DFT results

the gas-phase protolysis Pt(CH3)Cl(CO)2 + HCl → PtCl2(CO)2 + CH4 / ωB97X-D3(BJ) / Pt–C interatomic distance for the bond that reacts in the first reactant 2.07 Å / Pt-C Mayer BO (reacting bond, reactant 1) 0.87 / Hirshfeld stockholder charge of the first reactant's platinum atom 0.30 e / separation between the H and Cl atoms of the second reactant's reacting bond 1.28 Å / H-Cl Mayer BO (reacting bond, reactant 2) 0.99
the reactant complex of the gas-phase protolysis Pt(CH3)2(cod) + HBr → Pt(CH3)(cod)Br + CH4, singlet; cod: 1,5-cyclooctadiene / ωB97X-D3(BJ) / Pt–C distance (bond broken in the reaction) 2.06 Å / Mayer bond order of the reaction's scissile Pt–C bond 0.98 / H–Br distance (bond broken in the reaction) 1.46 Å / Mayer bond order of the reaction's scissile H–Br bond 0.80 / separation of the platinum and bromine atoms between which the reaction forms a bond 3.61 Å / Mayer bond order of the Pt–Br bond formed in the reaction 0.12
Pt(CH3)2(CO)2 + SiCl(CH3)3 → Pt(CH3)Cl(CO)2 + Si(CH3)4 ligand-exchange transition state in the gas phase, singlet reaction channel / ωB97X-D3(BJ) / length of the breaking Pt–C bond 2.13 Å / Mayer bond index of the breaking Pt···C bond 0.69 / length of the breaking Si–Cl bond 2.77 Å / Mayer bond index of the breaking Si···Cl bond 0.37 / forming Pt–Cl bond length 3.40 Å / Mayer bond order of the developing platinum–chlorine bond 0.11